Simulation summary

| Crystal | Case | Functional | Remark | Result |
|---|---|---|---|---|
| individual Pb atom on a free-standing 1H-WSe2 monolayer in which O occupies one Se site of the upper Se plane | where it lands from below | r²SCAN+rVV10 | this method missed its lab check | atom height above the monolayer mid-plane -4.51 angstrom |
| individual Ga atom on a free-standing 1H-TaS2 monolayer in which O occupies one S site of the upper S plane | at the transition state for passing through | rev-vdW-DF2 | - | atom height above the monolayer mid-plane -1.21 angstrom; Bader partial charge of gallium 0.71 e; m_Hirshfeld(Ga) 0.00 μB; total magnetic moment 0.0 μB; minimum Ga–S distance 2.16 angstrom; minimum Ga–Ta distance 2.48 angstrom |